reaction Ru(C6H6)(chd)* + O* → Ru(chd)* + cyclo[CH(O)CHCHCHCHCH]* on Ru(0001) precovered with 5.0 O per nm², 1.59 nm² cell, chd: 1,3-cyclohexadiene; RPBE//rev-vdW-DF2 (remark: the clean surface's value is doubtful; only an estimate, as no saddle converged; the clean surface's cell may differ in width); TS energy shift, covered minus clean surface, gas-referenced: 1.10 eV
aqueous reaction HOCl + H14Si9 (SMILES [SiH2]1[SiH]2[SiH2][SiH]3[SiH2][SiH]1[SiH2][SiH]3[SiH2]2) → HCl + H14OSi9 (SMILES O[Si]12[SiH2][SiH]3[SiH2][SiH]([SiH2][SiH]1[SiH2]3)[SiH2]2), undissociated species, c = 1 mol/L, pure H2O as implicit solvent only; r²SCAN-D4/SMD//B3LYP-D4 (remark: checked against only a few measurements); free-energy change ΔG from reactants to products at 25 °C: -309.9 kJ mol⁻¹
α-Al2O3 (space group R-3c), C–vacancy complex (C_Al–v_Al), global-minimum configuration found for each charge state; DD-r²SCAN (remark: not checked against measurements); ΔV_rel (q = -1, E_F = E_V): 5.2 Å3; relaxation volume in charge state -1 with the Fermi level at the conduction band minimum: -2.9 Å3
HfZrO4 (space group Pc), F on O's site next to Y on Zr's site, polar orthorhombic phase, Hf and Zr in alternate (001) planes, charge -1, spin 1/2, on the O site with 1 Hf and 2 Zr at a mean 2.11 Å, about C1 symmetry, nucleus: O with 2 Zr at 2.01 to 2.21 Å and 1 Hf at 2.08 Å, 2.21 Å from the atom with the most spin; HSE06 (remark: this charge is never the stable one); ¹⁷O A-tensor eigenvalue of smallest magnitude: -0.20 MHz; ¹⁷O principal hyperfine coupling constant (middle by magnitude): -0.65 MHz; largest-magnitude principal value of the ¹⁷O hyperfine tensor: -11.3 MHz; core spin-polarisation contribution to A_iso(¹⁷O): 2.01 MHz
amorphous In-Zn oxide (In:Zn = 1:2), H atom (neighbours Zn at 1.63 Å (which has 3 O), Zn at 1.69 Å (3 O), Zn at 2.20 Å (3 O); nearest O at 2.74 and 2.77 Å) at an O vacancy holding one H (charge -1; as H on metal; the missing O was bonded to 4 Zn; nearest metals Zn at 1.8 Å, Zn at 1.8 Å, Zn at 2.0 Å, Zn at 2.1 Å and Zn at 2.9 Å); r²SCAN (remark: such values missed their lab check, which had only other elements; a learned potential made the glass; it may ionize in a larger cell; metals trap two of the electrons, and in HSE06 such forms are almost never as stable as charge +1); nuclear quadrupole coupling constant C_Q of ²H: 0.056 MHz; quadrupolar asymmetry parameter η_Q: 0.70
α-cristobalite SiO2(101) with 4.9 single silanols per nm², band of the Si-O stretch of OH bonded to Si (2 modes per cell) at the reacting site after the step O-MoCl4* + H2O → O-MoCl3(OH)* + HCl (earlier: MoCl5 binds at O-H and loses Cl as HCl), 1.6 nm² cell; r²SCAN+rVV10 (remark: such values missed their lab check in r2SCAN+rVV10; the product may have lower forms); intensity-weighted harmonic frequency ΣI_iω_i/ΣI_i: 916 cm⁻¹; harmonic vibrational frequency upon H-to-D isotopic substitution: 925 cm⁻¹
β-Si3N4(0001) with surface group densities of 6.0 nm⁻² for NH2 and 6.0 nm⁻² for NH, etch step (*N)2(*NH)Si(OCH3) + HF(g) + H2O(g) → (*N)2(*NH)SiF + CH3OH(g) + H2O(g) (HF replacing OCH3, with H2O as the proton's relay), A_cell = 1.50 nm²; rev-vdW-DF2//r²SCAN+rVV10 (remark: not checked against measurements; a proton is already shared or passed in the adsorbed state); co-adsorption energy of the two reactant molecules (negative if bound): -1.40 eV
ordered Sc0.125Al0.875N (space group Cm), Ce substituting for Al, chemically ordered alloy, 2a site, 4 N neighbors, mean bond length 1.91 Å, elemental reservoirs; r²SCAN with HSE06 band edges (remark: not converged with the cell's size; not checked against measurements); midgap formation energy: 1.84 eV; ground-state defect charge for E_F − E_V = E_g/2: 1 e
amorphous GaZnO_x (Ga/Zn = 1/5), O atom (bonded to 4 Zn; 3.17 Å from the defect) at an O vacancy holding one H (charge +1; as H on metal; the missing O was bonded to 4 Zn; nearest metals Zn at 1.6 Å, Zn at 2.0 Å, Zn at 2.1 Å, Zn at 2.9 Å and Zn at 3.5 Å); LAK on r²SCAN geometries (remark: such values missed their lab check; a learned potential made the glass); C_Q (e²qQ/h) of ¹⁷O: -2.70 MHz
gas-phase abstraction Sn(N(CH3)2)4 + CH3 → Sn(CH3NCH2)(N(CH3)2)3 + CH4; r²SCAN-D4//ωB97X-D3(BJ) (remark: the same calculation in ωB97M-V missed its lab check on activation energies); activation enthalpy at 298 K relative to the separated reactants on the doublet surface: 12.5 kJ mol⁻¹
Pd(111) (clean surface), C atom (in CH3In; bonded to 3 H and In) of reacted InMe3 (split into CH3In (on Pd) and 2 × CH3 (on Pd)), adsorbed at an areal density of 0.95/nm²; RPBE ΔSCF on r²SCAN+rVV10 geometries (remark: not checked against measurements; other products may be lower; a charge-transfer final state, so the main line may lie higher); ΔBE(C 1s) vs. C bonded to 3 H and In in InMe3(g) (adsorbate-free surface work function added): -0.60 eV
clean β-Ga2O3(010), ordered monolayer of the carboxylic acid C11H5F17O2 (R-COOH → RCOO* + H*, R = 1H,1H,2H,2H-perfluorodecyl, H* on a surface anion), surface density 2.91 molecules per nm², 2 in each cell; BEEF-vdW on rev-vdW-DF2 geometries (remark: not checked against measurements; the uncoated surface has a lower, rebuilt form); monolayer formation energy per molecule from the uncoated substrate and the vapor (negative values favorable): -3.06 eV
unmodified tantalum (110), ordered monolayer of the carboxylic acid C9H18O2 (R-COOH → RCOO* + ½ H2, R = octyl), surface density 5.21 molecules per nm², 2 in each cell; rev-vdW-DF2 (remark: this kind of calculation missed its lab check; such changes were mostly too negative; a carboxylate has bent over, and binds through its carbon too); change in work function after coating (Δφ): -1.31 eV
N-decorated O vacancy near the interface of amorphous HfO2 on amorphous InGa3Zn2O8, in the amorphous InGa3Zn2O8, 2.5 Å away from interface 1; TASK (remark: one site in one model; shallow levels aren't counted; includes a wider rearrangement of the stack; a more oxidized form may be more stable; its depth differs with its charge); stable charge state at the VBM of amorphous InGa3Zn2O8: 5 e
Si, Al–Ga complex (Al_Si–Ga_Si), spin state with total moment 0 μB for defect charge 0 and 1 μB for defect charge -1; HSE06 + one-dimensional multiphonon theory (remark: from an extrapolated curve; such values missed their lab check badly, and real capture can be far faster); direct non-radiative multiphonon capture cross-section for electrons at room temperature, defect initially in charge state 0: 8.6e-17 cm²; direct non-radiative multiphonon capture cross-section for electrons at 150 K, defect initially in charge state 0: 3.1e-17 cm²; direct non-radiative multiphonon capture cross-section for electrons at 450 K, defect initially in charge state 0: 1.2e-16 cm²; electron trapping coefficient at room temperature via direct multiphonon emission, trap charge state 0 prior to capture: 1.8e-09 cm³/s; apparent activation energy for thermally activated electron capture, from σ_n(T) near 300 K, capture at charge 0: 0.03 eV
hydroxylated anatase TiO2(001) (4.7 terminal OH nm⁻²), reaction O-TiI3* + H2O → O-TiI2(OH)* + HI (co-reactant's ligand exchange; following O-H* + TiI4 → O-TiI3* + HI; the grafted Ti is bonded to one O and one OH of the surface), in-plane supercell area 1.28 nm²; rev-vdW-DF2//r²SCAN+rVV10 (remark: not checked against measurements); adsorption energy before reaction, E(adsorbed) − E(separated): -0.82 eV; net reaction energy including product desorption, from separated reactants to separated products: -0.01 eV; energy change from the separated reactants to the separated products, at the energetically preferred site found: -0.27 eV; ΔE_rxn from the separated reactants to the adsorbed products, prior to desorption: -0.07 eV; E_des of the gaseous product: 0.06 eV
rock salt PbSe, Ar interstitial defect; HSE06 (remark: a lower state may be missing; this method missed its lab check); only stable charge state: 0.00 e
bare Cu(111), ordered monolayer of the alcohol C10H5F17O (R-OH → RO* + ½ H2, R = 1H,1H,2H,2H-perfluorodecyl), 3.64 molecules per nm², 2 per cell; rev-vdW-DF2 (remark: this kind of calculation missed its lab check; such tilts were far too large); average inclination of the tails to the substrate normal: 28.5 deg
Pt(111) (clean surface), C atom (in C2H6N; bonded to 3 H and N; one of 2 alike) of the adsorbed product of the step Hf(NMe2)4 → Hf(NMe2)3* + NMe2*, adsorbed at an areal density of 0.94/nm²; r²SCAN ΔSCF on r²SCAN+rVV10 geometries (remark: not checked against measurements; the program warned about the relaxation's electronic state; the product may have lower forms); core-level C 1s binding-energy shift (relative to C bonded to 3 H and N in gaseous Hf(NMe2)4, a mean over 8 such atoms, after adding the adsorbate-free surface's work function): -0.28 eV; initial-state part of the C 1s shift (relative to C bonded to 3 H and N in gaseous Hf(NMe2)4, a mean over 8 such atoms, after adding the adsorbate-free surface's work function): 2.11 eV; final-state (screening) part of the C 1s shift (relative to C bonded to 3 H and N in gaseous Hf(NMe2)4, a mean over 8 such atoms, after adding the adsorbate-free surface's work function): -2.39 eV
baddeleyite (O2Zr), Ge–Ge complex (Ge_Zr–Ge_Zr), global-minimum configuration found for each charge state; HSE06 (remark: the supercell may bias an open shell's anisotropy; not checked against measurements); strain derivative of the defect formation energy, dE_f/dε, for biaxial tension in the (001) plane, q = +1, E_F at the VBM: 409 meV/%; formation energy strain slope, uniaxial tension ∥ [100], q = +1, E_F − E_VBM = 0: 75 meV/%
monoclinic HfO2, Mg–vacancy complex (Mg_Hf–v_O), 3-fold Hf-coordinated O site, mean distance 2.08 Å, total magnetic moment 0 μB for q = 0 and 1 μB for q = -1, metastable configuration for q = 0; HSE06; total mass-weighted distortion ΔQ (0/-1): 3.29 amu^½ Å; maximum atomic displacement between charge states 0 and -1: 0.16 Å
sphalerite-type Al0.75Sc0.25N with Zn and Hf occupying 8.33% and 8.33% of the cation sublattice, respectively, zero stress, one Al28Sc12Hf4Zn4N48 special quasirandom structure (SQS); r²SCAN+rVV10 (remark: not checked against measurements); energy referenced to the wurtzite polymorph: 103.1 meV per formula unit
AsIn, Cr substituting for In, +1 charge state with 2 unpaired e⁻; PBEsol (partly with r²SCAN force constants) + T-matrix (remark: not checked against measurements; the defect's scattering is probably a little low; a charged defect's resonance can depend on the cell's size; leaves out scattering by the defect's spin or reorientation; the host's gap nearly or wholly closes in this functional; sensitive to a small gap between the defect's levels); lowest resonance frequency of phonon scattering from scattering phase shifts, sharp and broad resonances alike: 2.2 THz
layered hexagonal (held flat) ZnO with Be on 8.33% of the cation sites, clamped to the wurtzite phase's (0001) plane at -1% biaxial strain, one quasi-random Zn44Be4O48 cell; GGA-PBEsol (remark: not checked against measurements); a-axis length: 3.150 Å; unit-cell parameter c: 5.186 Å